crystal, system, theory, TiF2 displacement along the outward normal at t = 13.09 fs [Å], TiF2 displacement along the outward normal at t = 23.87 fs [Å], TiF2 displacement along the outward normal at t = 40.28 fs [Å], TiF2 displacement along the outward normal at t = 59.06 fs [Å], TiF2 displacement along the outward normal at t = 81.52 fs [Å], TiF2 displacement along the outward normal at t = 106.78 fs [Å]
"TiN(100) with each replaced N exchanged for 3 F, 1.4 per nm², starting from the bare surface", "recoil ejection of TiF2 from the surface, 9.158 eV outward normal kick, whole TiF2 moiety with shared ligands, anchored by 4 Ti-N and 4 F-Ti bonds, Ti 1.79 Å below the highest atom, 0.71 nm² cell, 0 K, 1 trajectory", r2SCAN molecular dynamics, 0.580, 1.01, 1.56, 2.06, 2.55, 3.01